Computed values

Task: estimate the r2SCAN result for oxygen at the nitrogen position (site 2 of 6) in trigonal Hf1 N6 Ti4 V1 (#156) (16.7% O-doped).
Answer: density of states within about 0.4 eV of the Fermi level 0.470 states/eV per atom

Task: estimate the r2SCAN result for a neutral titanium vacancy (site 1 of 4) in orthorhombic C1 N2 Nb1 Ti2 (#38) (24-atom host supercell).
Answer: density of states within about 0.4 eV of the Fermi level 0.321 states/eV per atom

Q: What does LDA give for zinc at the aluminum position in rhombohedral Al2 Nb1 Ru4 Ti1 (#166) (12.5% Zn-doped) (remark: doubtful)?
A: The density of states within about 0.4 eV of the Fermi level is 0.516 states/eV per atom.

Q: What does PBEsol give for oxygen at the nitrogen position in rhombohedral C1 Hf1 N1 Ti1 (#160) (25% O-doped)?
A: The density of states within about 0.4 eV of the Fermi level is 0.307 states/eV per atom.

Q: What does PBEsol give for Pt6Si2Ge (P-6)?
A: The density of states within about 0.4 eV of the Fermi level is 0.226 states/eV per atom.

Q: What does PBE give for tetragonal Ca1 Ga1 N1 (#129) (remark: doubtful)?
A: The density of states within about 0.4 eV of the Fermi level is 0.142 states/eV per atom.

Q: What does PBEsol give for a neutral Ti vacancy in Ti2AlC MAX phase (P63/mmc) (32-atom cell)?
A: The density of states within about 0.4 eV of the Fermi level is 0.540 states/eV per atom.

Task: estimate the r2SCAN result for manganese at the vanadium position (6-fold site) in orthorhombic Al1 O4 V2 (#74) (1 out of 8).
Answer: density of states within about 0.4 eV of the Fermi level 0.261 states/eV per atom, spin polarisation near the Fermi level 99.74 %, net spin moment of the cell 22 μB and largest spin moment on one atom 4.434 μB

Q: What does LDA give for tetragonal Ca3 La1 Si8 (#115)?
A: The density of states within about 0.4 eV of the Fermi level is 0.309 states/eV per atom.

Task: estimate the PBE result for a neutral C interstitial in NaMg4Sc (F-43m) (24-atom cell).
Answer: density of states within about 0.4 eV of the Fermi level 0.727 states/eV per atom

Q: What does PBEsol give for a neutral hydrogen interstitial defect in tetragonal Ge1 Si1 W1 (#107) (27-atom host supercell)?
A: The density of states within about 0.4 eV of the Fermi level is 0.192 states/eV per atom.

Q: What does PBE give for Bi substituting for Ge in β-MoGe2 (I4/mmm) (1 in 18)?
A: The density of states within about 0.4 eV of the Fermi level is 0.295 states/eV per atom.

Task: estimate the SCAN result for trigonal Cu1 Ir1 Ni1 (#156).
Answer: density of states within about 0.4 eV of the Fermi level 0.740 states/eV per atom, spin polarisation near the Fermi level -11.88 % and largest spin moment on one atom 0.771 μB

Q: What does vdW-DF-C09 give for a neutral H vacancy in fluorite-type LuH2 (Fm-3m) (24-atom cell)?
A: The density of states within about 0.4 eV of the Fermi level is 0.234 states/eV per atom.

Task: estimate the PBEsol result for zirconium at the protactinium position in hexagonal Pa1 Pt3 (#194) (1 out of 6).
Answer: density of states within about 0.4 eV of the Fermi level 0.501 states/eV per atom

Q: What does PBE give for a neutral N vacancy (next to 4 Hf and 2 Ti) in Hf3TiN4 (Pm-3m) (32-atom cell)?
A: The density of states within about 0.4 eV of the Fermi level is 0.392 states/eV per atom.